Calculated properties

Crystal	Theory	Remark	Result
single Mo adatom on freestanding graphene with a trivacancy (V3)	RPBE on r2SCAN+rVV10 geometries	not checked against measurements; may not be converged; leaving the opening costs more	permeation barrier across the sheet, referenced to the landing site 0.42 eV
isolated Ir atom on a suspended pristine 1T-HfSe2 monolayer	rev-vdW-DF2 on r2SCAN+rVV10 geometries	not checked against measurements	permeation barrier across the sheet, referenced to the landing site 1.03 eV
isolated Ga atom on a suspended pristine 1H-MoS2 monolayer	RPBE on r2SCAN+rVV10 geometries	not checked against measurements	permeation barrier across the sheet, referenced to the landing site 5.40 eV
isolated indium atom on a free-standing hexagonal BN monolayer with a divacancy	rev-vdW-DF2 on r2SCAN+rVV10 geometries	not checked against measurements; leaving the opening costs more	permeation barrier across the sheet, referenced to the landing site 0.51 eV
Mn single atom + V_S(top) + V_S(bottom), nearest pair, in free-standing 1T-HfS2 monolayer	RPBE on r2SCAN+rVV10 geometries	not checked against measurements	permeation barrier across the sheet, referenced to the landing site 1.77 eV
isolated Fe atom on a suspended pristine 1H-MoS2 monolayer	RPBE on r2SCAN+rVV10 geometries	not checked against measurements	permeation barrier across the sheet, referenced to the landing site 2.48 eV
Sb adatom on free-standing 1L 1H-MoSe2 with one V_Mo point defect	HSE06+rVV10 on r2SCAN+rVV10 geometries	not checked against measurements; the top is a crossing of two electronic states; a trap on the path costs more to leave; assumes that the spin changes freely; leaving the opening costs more	permeation barrier across the sheet, referenced to the landing site 1.09 eV
one Ti atom on free-standing monolayer 1H-MoS2 with two S vacancies, one in each face and as close as they can be	r2SCAN+rVV10	not checked against measurements	permeation barrier across the sheet, referenced to the landing site 3.74 eV
single Ru atom on free-standing graphene with a divacancy whose rim is decorated with one H on each of its 4 atoms	RPBE on r2SCAN+rVV10 geometries	not checked against measurements; a trap on the path costs more to leave; leaving the opening costs more	permeation barrier across the sheet, referenced to the landing site 0.08 eV
isolated Mo atom on substrate-free 1H-MoTe2 single layer with a through-thickness Te divacancy, one Te atom missing from each face at the same lateral site	RPBE on r2SCAN+rVV10 geometries	not checked against measurements; the top is a crossing of two electronic states; leaving the opening costs more	permeation barrier across the sheet, referenced to the landing site 0.79 eV
one Ir atom on free-standing pristine monolayer h-BN, at 6% biaxial tension	r2SCAN+rVV10	not checked against measurements	permeation barrier across the sheet, referenced to the landing site 2.09 eV
isolated Ti atom on substrate-free 1H-MoSe2 single layer with a through-thickness Se divacancy, one Se atom missing from each face at the same lateral site	HSE06+rVV10 on r2SCAN+rVV10 geometries	not checked against measurements; leaving the opening costs more	permeation barrier across the sheet, referenced to the landing site 2.28 eV
lone Li atom on free-standing defective graphene with a two-atom vacancy	HSE06+rVV10 on r2SCAN+rVV10 geometries	not checked against measurements	permeation barrier across the sheet, referenced to the landing site 1.41 eV
isolated Mo atom on defective free-standing ML 1T-HfSe2 (one V_Se, upper Se sublayer)	RPBE on r2SCAN+rVV10 geometries	not checked against measurements	energy barrier for penetration through the sheet from above, measured from the landing site 1.50 eV; E_b(bottom→top) through the sheet, referenced to the landing site 1.70 eV
Na on free-standing 1L h-BN with a V_B under +4% biaxial strain (tensile)	r2SCAN+rVV10	not checked against measurements; leaving the opening costs more	permeation barrier across the sheet, referenced to the landing site 2.28 eV
isolated Nb atom on defective free-standing ML 1T-PtSe2 (one V_Se, upper Se sublayer)	HSE06+rVV10 on r2SCAN+rVV10 geometries	not checked against measurements; from below, a trap on the path costs more to leave; assumes that the spin changes freely	energy barrier for penetration through the sheet from above, measured from the landing site 3.29 eV; E_b(bottom→top) through the sheet, referenced to the landing site 0.11 eV
one Al atom on free-standing monolayer InSe with one Se vacancy in the upper face	r2SCAN+rVV10	not checked against measurements; a trap on the path costs more to leave; from below, a trap on the path costs more to leave	energy barrier for penetration through the sheet from above, measured from the landing site 0.96 eV; E_b(bottom→top) through the sheet, referenced to the landing site 0.90 eV
Ir adatom on free-standing 1L 1H-MoTe2 with one V_Mo point defect	rev-vdW-DF2 on r2SCAN+rVV10 geometries	not checked against measurements; a trap on the path costs more to leave; leaving the opening costs more	permeation barrier across the sheet, referenced to the landing site 0.49 eV
one manganese atom on an unsupported 1H-phase WS2 monolayer with one sulfur vacancy on the upper side	RPBE on r2SCAN+rVV10 geometries	not checked against measurements; assumes that the spin changes freely	energy barrier for penetration through the sheet from above, measured from the landing site 5.00 eV; E_b(bottom→top) through the sheet, referenced to the landing site 2.80 eV
one Ti atom on a free-standing 1H-WSe2 sheet missing one complete WSe_6 trigonal prism	HSE06+rVV10 on r2SCAN+rVV10 geometries	not checked against measurements; may not be converged; the empty opening is metastable; leaving the opening costs more; this method shows no barrier at that structure	permeation barrier across the sheet, referenced to the landing site -0.23 eV
Co adatom on free-standing bicrystalline graphene with a pentagon-heptagon tilt boundary, θ = 21.8°	r2SCAN+rVV10	not checked against measurements; assumes that the spin changes freely	permeation barrier across the sheet, referenced to the landing site 3.93 eV
one Pd atom on free-standing monolayer GaS with one S vacancy in the upper face	HSE06+rVV10 on r2SCAN+rVV10 geometries	not checked against measurements; from below, a trap on the path costs more to leave	energy barrier for penetration through the sheet from above, measured from the landing site 2.95 eV; E_b(bottom→top) through the sheet, referenced to the landing site 0.42 eV
one Ca atom on free-standing graphene with a Stone-Wales defect	rev-vdW-DF2 on r2SCAN+rVV10 geometries	not checked against measurements	permeation barrier across the sheet, referenced to the landing site 7.75 eV
one Rh atom on free-standing pristine monolayer 1T-HfSe2	r2SCAN+rVV10	not checked against measurements; may not be converged	permeation barrier across the sheet, referenced to the landing site 1.55 eV
one Sc atom on free-standing monolayer h-BN with a single B vacancy	RPBE on r2SCAN+rVV10 geometries	not checked against measurements; leaving the opening costs more	permeation barrier across the sheet, referenced to the landing site 2.08 eV
one Au atom on free-standing pristine monolayer 1H-MoTe2	rev-vdW-DF2 on r2SCAN+rVV10 geometries	not checked against measurements	permeation barrier across the sheet, referenced to the landing site 2.25 eV
isolated Y atom on a suspended pristine 1H-NbS2 monolayer	RPBE on rev-vdW-DF2 geometries	not checked against measurements	permeation barrier across the sheet, referenced to the landing site 4.43 eV
Fe adatom on free-standing single-layer hexagonal BN with a four-atom vacancy (one N plus its three nearest neighbours) whose 6 rim atoms are singly H-terminated	rev-vdW-DF2 on r2SCAN+rVV10 geometries	not checked against measurements	permeation barrier across the sheet, referenced to the landing site 0.67 eV
isolated Li atom on a suspended pristine 1T-TiS2 monolayer	RPBE on r2SCAN+rVV10 geometries	not checked against measurements	permeation barrier across the sheet, referenced to the landing site 2.87 eV
one Ta atom on free-standing monolayer 1T-TiS2 with one S vacancy in the upper face	r2SCAN+rVV10	not checked against measurements; the atom pulls one of the sheet's from its place; a trap on the path costs more to leave; from below, a trap on the path costs more to leave; assumes that the spin changes freely	energy barrier for penetration through the sheet from above, measured from the landing site 1.30 eV; E_b(bottom→top) through the sheet, referenced to the landing site 1.01 eV
one Ti atom on free-standing graphene with a Stone-Wales defect	RPBE on r2SCAN+rVV10 geometries	not checked against measurements	permeation barrier across the sheet, referenced to the landing site 3.18 eV
single Co adatom on free-standing pristine monolayer 1H-WSe2 under 4% biaxial tensile strain	rev-vdW-DF2 on r2SCAN+rVV10 geometries	not checked against measurements; a trap on the path costs more to leave	permeation barrier across the sheet, referenced to the landing site 0.32 eV